| compound | space group | method | remark | energy of mixing from Ba2ScSbO6 and Sr2ScSbO6 in the Fm-3m structure [meV/atom] |
|---|---|---|---|---|
| ScSrBaSbO₆ | F4̄3m, No. 216 | r²SCAN | doubtful: the cell and its end members may not have kept one structure | 5.272 |